DFT results

formula; symmetry; method; total magnetic moment per atom [μB per atom]
ScNbSi; I4/mmm; r²SCAN; 0.00